First-principles data

At the PET-OMat-S (machine-learned potential) level, SnSi$_{4}$Ge$_{2}$C (Cm) ((001) plane strained biaxially by -4.5%) shows a frequency of the lowest Γ-point optical mode (negative values denote imaginary frequencies) of 45.20 1/cm. At the DFT (PBEsol) level, In3Al4P7 (R3m) (on the lattice of In3Al4As7) shows a frequency of the lowest Γ-point optical mode (negative values denote imaginary frequencies) of 38.15 1/cm. According to PET-MAD-S 1.6 (machine-learned potential), HfZrTi2Ni4Ge4 (Pm) (+2.25% shear strain between [010] and [001]) has a frequency of the lowest Γ-point optical mode (negative values denote imaginary frequencies) of 108.5 1/cm. According to GAM, SrRu2O6 (P-31m) (-0.8% biaxial strain in the (10-10) plane) has a frequency of the lowest Γ-point optical mode (negative values denote imaginary frequencies) of 114.3 1/cm. According to DFT (PBEsol), ordered Ga$_{0.5}$Al$_{0.5}$N (P4/nmm) (P = 4 GPa) has a frequency of the lowest Γ-point optical mode (negative values denote imaginary frequencies) of 160.4 1/cm, a mean phonon thermal conductivity κ$_{ph}$ at a temperature of 300 K of 21.91 W/(m·K), an in-plane (⊥ c) lattice thermal conductivity at 300 K of 24.44 W/(m·K), a c-axis lattice thermal conductivity at 300 K of 16.86 W/(m·K) and a Tr(κ$_{L}$)/3 at 300 K with zero isotopic mass variance of 22.05 W/(m·K). According to r2SCAN+D4, Li$_{2}$AgBiS$_{4}$ (I-42m) has a frequency of the lowest Γ-point optical mode (negative values denote imaginary frequencies) of 50.41 1/cm. According to PET-MAD-S 1.6 (machine-learned potential), SrBeSbH (P3m1) (-1.5% uniaxial strain along [0001]) has a frequency of the lowest Γ-point optical mode (negative values denote imaginary frequencies) of 124.5 1/cm. According to HSE06 hybrid DFT, ordered Cd$_{0.25}$Zn$_{0.75}$S$_{0.75}$Te$_{0.25}$ (P3m1) (P = 0.5 GPa) has a frequency of the lowest Γ-point optical mode (negative values denote imaginary frequencies) of 40.05 1/cm. According to DFT (PBEsol), TiCoGe (P-62m) (+3.6% biaxial strain in the (0001) plane, other dimensions held) has a frequency of the lowest Γ-point optical mode (negative values denote imaginary frequencies) of -55.39 1/cm. At the DFT-LDA level, SiH$_{3}$Br (Cmc2$_{1}$) (P = 1 GPa) shows a frequency of the lowest Γ-point optical mode (negative values denote imaginary frequencies) of 53.29 1/cm. At the PET-OMAD-S (machine-learned potential) level, YRh$_{2}$Sn (I4/mmm) (sheared by +1.5% between the [110] and [001] axes) shows a frequency of the lowest Γ-point optical mode (negative values denote imaginary frequencies) of 118.5 1/cm. At the HSE06 hybrid DFT level, PbRu2O6 (P-31m) shows a frequency of the lowest Γ-point optical mode (negative values denote imaginary frequencies) of -111.8 1/cm.